{"compound": "low-density amorphous InGaZnO4 (4.75 g/cm³) with one O atom replaced by F", "system": "in place of an O atom that had three In nearest neighbors at 2.11, 2.14 and 2.26 Å", "method": "DD-PBE0", "remark": "a learned potential made the glass; not checked against measurements; one site in one model", "Fermi level, counted upwards from the conduction band minimum, at which the ion takes two electrons and parts into a neutral O vacancy and a distant ion (charge +1) [eV]": -0.36}